DFT results

individual Nb atom on a free-standing 1H-WSe₂ monolayer in which O occupies one Se site of the upper Se plane / HSE06+rVV10 on r2SCAN+rVV10 geometries (remark: not checked against measurements; a trap on the path costs more to leave; from below, a trap on the path costs more to leave; the highest hop lies on one face, not in the crossing; assumes that the spin changes freely) / penetration barrier from above, relative to the landing site: 1.20 eV / E_b(bottom→top) through the sheet, referenced to the landing site: 0.66 eV
O penetration into TiSi(210) (Si/Ti termination), axes b < c < a, the most weakly bound atom of an adsorbed layer of 10.3 O atoms/nm² (10 per cell), with the others left on the surface, from its most stable site on the surface to that up to 2.15 Å deep / r2SCAN+rVV10 + harmonic transition-state theory on rescaled rev-vdW-DF2 geometries and vibrations (remark: not checked against measurements) / decimal logarithm of the rate constant k in reciprocal seconds at 200 °C: 4.2 / decimal logarithm of the rate constant k in reciprocal seconds at 300 °C: 5.8 / decimal logarithm of the rate constant k in reciprocal seconds at 400 °C: 6.8
α-cristobalite SiO2(101) with 4.9 single silanols per nm², band of the antisymmetric Ti-O stretch of O bonded to C and Ti (mixed with the O-C stretch of CH3 bonded to O; one mode per cell) at the reacting site after the step Hf-O-H* + Ti(OMe)4 → Hf-O-Ti(OMe)3* + MeOH (earlier: HfCl4 binds at O-H and loses Cl as HCl, then H2O replaces the grafted group's Cl with OH, releasing HCl (three times)), 1.6 nm² cell / rev-vdW-DF2 (remark: not checked against measurements; the product may have lower forms) / absolute IR intensity A per cell (E-field perpendicular to the surface): 36 km/mol
reaction Rh(CH2CHCHCH2)(Cp)* → Rh(cyclo[CCHCHCHCH])(CH2CHCHCH2)* + H* on Rh(211) precovered with 7.9 O per nm², supercell area of 1.78 nm² / optB88-vdW//rev-vdW-DF2 (remark: the same calculation in rev-vdW-DF2 missed its lab check on clean surfaces' barriers; the surface itself rearranges; the layer rearranges into a higher form than its reference, and a lower one may exist) / E_TS − E_IS, with the adsorbed reactant as initial state: 0.93 eV / transition-state level on the energy profile, with the gas-phase reactant as zero: -1.11 eV / ΔE_TS relative to the clean surface (gas-phase reference for both): 2.07 eV
o-HfO₂ [Pca2₁, no. 29], N(O)–Sc(Hf), charge +3, spin 1/2, on the O site with 3 Hf at a mean 2.10 Å, about C1 symmetry, nucleus: O with 1 N at 1.35 Å, 1 Sc at 2.27 Å and 2 Hf at 2.30 to 2.43 Å, 1.35 Å from the atom with the most spin / r2SCAN on HSE06 geometries (remark: the electron may be partly the host's own) / nuclear quadrupole coupling constant of ¹⁷O: -12.4 MHz / net spin within the atom's Voronoi cell: 0.145 electrons
polar orthorhombic (Pca21) Hf₀.₅Zr₀.₅O₂ with Eu on 12.5% of the cation sites and compensating vacancies on 3.12% of the O sites, stress-free, Hf₁₄Zr₁₄Eu₄O₆₂ SQS supercell, one configuration / LDA (remark: not checked against measurements) / average high-frequency dielectric constant ε_∞: 5.18
Si [Fd-3m, no. 227], Au interstitial at the interstitial-type Frank partial dislocation, Burgers vector 1/3⟨111⟩, line along ⟨110⟩, fault plane (111), core structure: 5/7 ring, with every atom fourfold, one defect per 15.4 Å of line / r²SCAN (remark: this method missed its lab check) / E_b to the dislocation (q = +1, E_b > 0 attractive): 2.05 eV / E_b to the dislocation (q = 0, E_b > 0 attractive): 2.38 eV
reaction IrF6* + Si* → IrF5* + SiF* on Si-terminated IrSi(011) (axes b < a < c) precovered with 7.6 Si per nm², supercell area of 1.57 nm² / RPBE//rev-vdW-DF2 (remark: the surface itself rearranges; an adsorbed state may be short-lived; it may split as it lands; only an estimate, as no saddle converged; the top lies below the separated reactants or products) / activation energy E_a (reference: reactants adsorbed separately): -0.03 eV